When Ba2PtCuSb2 (space group P-6m2) is calculated with OFR2, the volume per atom is 28.7 A^3/atom.

When SrCaTi4O10 (space group P1) ((100) in-plane biaxial strain of -2%) is calculated with rigid-ion Morse (force field), the volume per atom is 12.7 A^3/atom.